Simulation summary

Q: What does sX-LDA give for Bi$_4$As$_2$S$_3$ (No. 164)?
A: The cell volume per atom is 26 A^3/atom.

Task: estimate the SOGGA result for Sn$_2$TlKBr$_6$ (No. 146) (remark: without LO-TO splitting).
Answer: highest phonon wavenumber at q = 0 (without LO–TO splitting) 151 1/cm

Task: estimate the SCAN result for ZnCu$_2$SiSe$_2$Te$_2$ (No. 42).
Answer: hole effective mass m$_h$* harmonically averaged over directions 0.199 m_0

Q: What does PET-OMat-S (machine-learned potential) give for Hf2Ru3Sn (P-3m1)?
A: The compression modulus is 192 GPa.

Q: What does PET-MAD-S 1.6 (machine-learned potential) give for HfTa$_2$Si$_2$C$_5$ (No. 156)?
A: The lowest Γ-point phonon frequency excluding acoustic modes (imaginary reported as negative) is 61.26 1/cm.

Task: estimate the HSE06 result for WVO$_5$ (No. 38).
Answer: density of electronic states g(E) within roughly 0.2 eV on either side of the Fermi level 0.015 states/eV per atom and highest spin magnetic moment among all atomic sites 0.882 Bohr magnetons

Task: estimate the HSE06 result for alpha′-InAg$_3$ (No. 221) (+2.25% shear strain between [001] and [110]) (remark: doubtful).
Answer: E$_{strain}$ 1.513 meV atom⁻¹

Task: estimate the r2SCAN result for SnHfSi2O8 (Cmm2) (remark: without LO-TO splitting).
Answer: highest phonon wavenumber at q = 0 (without LO–TO splitting) 885 1/cm

Task: estimate the PET-OMAD-S (machine-learned potential) result for HgMg$_5$O$_6$ (No. 164).
Answer: lowest Γ-point phonon frequency excluding acoustic modes (imaginary reported as negative) 29.20 1/cm

Q: What does PBEsol give for ordered Ti$_{0.25}$Hf$_{0.25}$Zr$_{0.5}$ (No. 123)?
A: The formation energy is 0.1 eV per atom.

Q: What does PBEsol give for alpha-cristobalite silicon dioxide (No. 92) (-0.5% biaxial strain in the (001) plane)?
A: The lowest Γ-point phonon frequency excluding acoustic modes (imaginary reported as negative) is 37.04 1/cm.

Task: estimate the MVS result for MgCdZnS3 (P3m1).
Answer: hole effective mass m$_h$* harmonically averaged over directions 0.585 m_0

Task: estimate the PBEsol result for rock-salt tantalum monocarbide (-0.8% biaxial strain in the (110) plane).
Answer: computed band gap 0.0 eV

Q: What does PBEsol give for Hg4SeS2Te (Pm)?
A: The maximum zone-centre phonon frequency ω$_{max}$ of the modelled cell is 248.5 1/cm and the E$_{mix}$ (ref. Hg$_4$S$_3$Te and Hg$_4$Se$_3$Te, both Amm2) is 4.225 meV atom⁻¹.

Task: estimate the HISS result for CaCdTe$_2$ (No. 123).
Answer: compression modulus 46 GPa

Q: What does LDA give for SnNiAu (No. 129)?
A: The density of electronic states g(E) within roughly 0.2 eV on either side of the Fermi level is 0.618 states/eV per atom.